Calculated properties

HSE06 run on intermetallic Co2Pt in C2/m, (100) surface, 15.4 Å thick finished: work function Φ = 4.49 eV
HSE06 run on Y5Ge3C in P63/mcm, Zn(Ge), on 1 of 12 sublattice sites (remark: doubtful: it includes the strain energy of another functional's geometry) finished: substitution energy E_sub = 1.07 eV
PBEsol run on TlAlPo2 in I4/mcm finished: elastic stiffness coefficient c44 = 19.84 GPa, ν_VRH = 0.268, isotropic aggregate VP = 2.381 km/s, aggregate shear-wave velocity VS = 1.341 km/s, Debye temperature from elastic wave velocities = 140.6 K
AM05 run on MgLaCuAsP in Cm (remark: doubtful: it includes the strain energy of another functional's geometry) finished: formation enthalpy = -0.85 eV per atom
SCAN run on palladium gallium oxide PdGaO2 in P63/mmc (remark: doubtful: it includes the strain energy of another functional's geometry) finished: formation enthalpy = -1.47 eV per atom
LDA run on titanium vanadium selenide Ti2VSe6 in C2/m (remark: doubtful: it includes the strain energy of another functional's geometry) finished: formation enthalpy = -0.95 eV per atom
r2SCAN run on NaCl-type HfC, Pd(Hf), on 1 of 16 sublattice sites finished: lattice parameter a = 4.630 angstrom, ⟨dNN⟩ (dopant site, 6-fold coordination) = 2.337 angstrom, ΔV_atom/V_atom = -0.688 %
PBEsol run on CaLaPt2Ni6B2 in P6/mmm, neutral B-on-Pt antisite, 36-atom cell, from the pure elements finished: E_form = 2.18 eV
PBEsol run on inverse trirutile Cr2WO6, (100) surface, 4.6 Å thick (remark: not the ground state) finished: density of electronic states g(E) within roughly 0.2 eV on either side of the Fermi level = 0.374 states/eV per atom, spin polarization P close to the Fermi level = 97.18 %, largest atomic spin magnetic moment = 2.292 μB
TASK run on indium gallium phosphide InGa6P7 in P1, V(P)⁰ (site 3 of 4), simulation box of 28 atoms (remark: doubtful: the moment doesn't fit the electron count, so bands are partly filled on this k-mesh) finished: net spin magnetisation per cell = 0.815 μB, largest atomic spin magnetic moment = 0.228 μB
PBEsol run on intermetallic Mn3Zn2Ga2 in C2/m, (100) surface, 13.4 Å thick finished: nearest-neighbor distance averaged over all atoms = 2.524 angstrom, slab thickness between the outermost nuclei = 12.57 angstrom, shortest interatomic distance d_min = 2.504 angstrom
SOGGA run on calcium platinum aluminum silicide CaPt2AlSi in P4/nmm, V(Pt)⁰ (4-fold site), simulation box of 30 atoms finished: density of electronic states g(E) within roughly 0.4 eV on either side of the Fermi level = 0.504 states/eV per atom